First-principles data

compound & symmetry & system & method & remark & ⁹¹Zr Fermi contact term A_iso [MHz] \\
\hline
HfZrO4 & Pc & Sc on Hf's site next to W on Hf's site, polar orthorhombic phase, Hf and Zr in alternate (001) planes, charge 0, spin 1/2, about C1 symmetry, nucleus: Zr with 7 O at 2.03 to 2.25 Å, 3.47 Å from the atom with the most spin & HSE06 & hardly checked against measurements for such a metal; the isotropic part is numerically unsure by about 3 MHz; the isotropic part lacks core polarization & -11.5 \\
monoclinic ZrO2 & #14 & H interstitial paired with a substitutional Y impurity at the Zr site, charge +1, spin 1/2, about C1 symmetry, nucleus: Zr with 7 O at 2.06 to 2.31 Å, 2.13 Å from the atom with the most spin & HSE06 & a lower, rearranged state exists; the isotropic part is numerically unsure by about 3 MHz; the isotropic part lacks core polarization & 7.83 \\